Simulation summary

Calculations on a neutral Pt-on-Zn antisite defect (9-fold site) in Pt₂Zn₃Sn₂ intermetallic (P6₃/mmc) (simulation box of 42 atoms) with r²SCAN+SOC yield an electronic DOS in a window of about ±0.4 eV centered on the Fermi energy of 0.271 states/eV per atom.